Computed values

Q: What does r²SCAN on r²SCAN+rVV10 geometries give for an unsupported ultrathin film of rutile-phase TiO₂ (P42/mnm) consisting of 6 cation planes parallel to (101) (2×1 slab, coverage of 1 NH₃ per 50 Å² on each face) (remark: not checked against measurements; these methods wrongly put other TiO2 phases below rutile)?
A: The relative energy (bulk P42/mnm rutile plus free NH₃ at 0 K taken as zero) is 208.2 meV per cation.